Calculated properties

the dissociation of CrOF⁻ into CrF and O⁻ in the gas phase was studied in ωB97M-V//ωB97X-D3(BJ) (remark: not checked against measurements; unsure, as CCSD(T) disagrees), where its ΔE of dissociation at 0 K equals 4.95 eV.

Within ωB97M-V//ωB97X-D3(BJ), the gas-phase dissociation W(vinyl)Cl5⁻ → W(vinyl)Cl4⁻ + Cl (remark: not checked against measurements; far from the other functionals) is found to have a ΔE of dissociation at 0 K of 2.63 eV.

the gas-phase dissociation Ir(hfac)(C2H4)⁺ → Ir(C2H4)⁺ + hfac (hfac: hexafluoroacetylacetonato) was studied in ωB97M-V//ωB97X-D3(BJ) (remark: not checked against measurements), where its ΔE of dissociation at 0 K equals 3.70 eV.

Within ωB97M-V//ωB97X-D3(BJ), the gas-phase dissociation GeOF2⁻ → GeOF⁻ + F (remark: not checked against measurements) is found to have a ΔE of dissociation at 0 K of 3.63 eV.

Within ωB97M-V//ωB97X-D3(BJ), the gas-phase dissociation Si(NMe2)3(OEt)⁺ → Si(NMe2)2(OEt)⁺ + NMe2 (remark: not checked against measurements) is found to have a ΔE of dissociation at 0 K of 2.23 eV.

formation of the Zr(OH)⁻ product ion from gas-phase Zr(OH)$_{2}$⁻ by OH loss was studied in ωB97M-V//ωB97X-D3(BJ) (remark: not checked against measurements), where its ΔE of dissociation at 0 K equals 5.54 eV.

Within ωB97M-V//ωB97X-D3(BJ), the gas-phase dissociation AlI3⁺ → AlI2 + I⁺ (remark: not checked against measurements) is found to have a ΔE of dissociation at 0 K of 4.24 eV.

the gas-phase dissociation AlEt2Cl⁻ → AlEtCl⁻ + C2H5 was studied in ωB97M-V//ωB97X-D3(BJ) (remark: not checked against measurements), where its ΔE of dissociation at 0 K equals 2.02 eV.

Within ωB97M-V//ωB97X-D3(BJ), gas-phase cleavage of the parent ion RuCl₃⁺ into the fragment ion RuCl₂⁺ and atomic Cl (remark: not checked against measurements) is found to have a ΔE of dissociation at 0 K of 2.37 eV.

Within ωB97M-V//ωB97X-D3(BJ), gas-phase H⁻ elimination from CH$_{3}$I⁻ (a complex of weakly interacting fragments) to form CH$_{2}$I (remark: not checked against measurements) is found to have a ΔE of dissociation at 0 K of 4.25 eV.

Within ωB97M-V//ωB97X-D3(BJ), the gas-phase dissociation ZnCl2(C2H4)⁺ (in loosely held pieces) → ZnCl2 + C2H4⁺ (remark: not checked against measurements; DFT may falsely share the charge between the ion's pieces) is found to have a ΔE of dissociation at 0 K of 0.71 eV.

Within ωB97M-V//ωB97X-D3(BJ), the dissociation of gaseous CCl$_{2}$I⁺ into CCl$_{2}$ and I⁺ (remark: not checked against measurements) is found to have a ΔE of dissociation at 0 K of 4.05 eV.

the gas-phase dissociation MoCp2Cl2⁺ → MoCp2Cl⁺ + Cl was studied in ωB97M-V//ωB97X-D3(BJ) (remark: not checked against measurements; a ground state's spin is unsure), where its ΔE of dissociation at 0 K equals 2.46 eV.

Within ωB97M-V//ωB97X-D3(BJ), the gas-phase dissociation C2H5I⁺ → CH3CHI⁺ + H (parent molecule: iodoethane) (remark: not checked against measurements) is found to have a ΔE of dissociation at 0 K of 2.66 eV.

Within ωB97M-V//ωB97X-D3(BJ), the gas-phase dissociation SiMe2Br2⁻ → SiMe2Br⁻ + Br (remark: not checked against measurements) is found to have a ΔE of dissociation at 0 K of 2.67 eV.

the gas-phase dissociation TaF5(AsH3)⁺ (in loosely held pieces) → TaF4(AsH3) + F⁺ was studied in ωB97M-V//ωB97X-D3(BJ) (remark: not checked against measurements), where its ΔE of dissociation at 0 K equals 13.92 eV.

the gas-phase dissociation AlH(OMe)2⁻ → Al(OMe)2 + H⁻ was studied in ωB97M-V//ωB97X-D3(BJ) (remark: not checked against measurements; the ion is at best metastable), where its ΔE of dissociation at 0 K equals 2.88 eV.

the gas-phase reaction Ni(OAc)⁻ → Ni + OAc⁻ was studied in ωB97M-V//ωB97X-D3(BJ) (remark: not checked against measurements; a ground state's spin is unsure), where its ΔE of dissociation at 0 K equals 1.59 eV.

Within ωB97M-V//ωB97X-D3(BJ), the gas-phase dissociation Cu(acac)(N2)⁻ → Cu(N2) + acac⁻ (acac: acetylacetonato) (remark: not checked against measurements; the ion is at best metastable; a ligand is only loosely held, with no true bond) is found to have a ΔE of dissociation at 0 K of 1.13 eV.

Within ωB97M-V//ωB97X-D3(BJ), the gas-phase dissociation Ir(EtCp)(CO)⁻ → Ir(CO)⁻ + EtCp (remark: not checked against measurements) is found to have a ΔE of dissociation at 0 K of 3.83 eV.

TiCl(OH)$_{2}$⁺ → TiCl(OH)⁺ + OH (gas phase) was studied in ωB97M-V//ωB97X-D3(BJ) (remark: not checked against measurements), where its ΔE of dissociation at 0 K equals 4.31 eV.

the gas-phase dissociation SiCl2(NCMe)⁻ (in loosely held pieces) → SiCl2⁻ + MeCN (NCMe: acetonitrile) was studied in ωB97M-V//ωB97X-D3(BJ) (remark: not checked against measurements), where its ΔE of dissociation at 0 K equals 0.51 eV.

Within ωB97M-V//ωB97X-D3(BJ), the gas-phase dissociation WF5(NEt2)⁺ → WF5 + NEt2⁺ (rearranged) (remark: not checked against measurements; the ion is at best metastable) is found to have a ΔE of dissociation at 0 K of -0.92 eV.

Within ωB97M-V//ωB97X-D3(BJ), the dissociation of FeF$_{2}$(CO)$_{2}$⁻ into FeF(CO)$_{2}$ and F⁻ in the gas phase (remark: not checked against measurements; a ground state's spin is unsure; spin-contaminated) is found to have a ΔE of dissociation at 0 K of 3.01 eV.